{"compound": "CePtCuGe₂", "space_group": "P4/nmm, #129", "method": "r²SCAN+rVV10", "average volume per atom [Å3/atom]": 18.2}
{"compound": "Ga3SiCN3", "space_group": "Pmn21", "method": "r²SCAN", "average volume per atom [Å3/atom]": 11.1}
{"compound": "(NO2)8Pt(AsF6)7F6", "space_group": "P-1", "method": "r²SCAN+rVV10", "average volume per atom [Å3/atom]": 12.1}
{"compound": "TlLu7Y8O16(O2)8", "space_group": "Cm", "method": "r²SCAN", "average volume per atom [Å3/atom]": 12.6}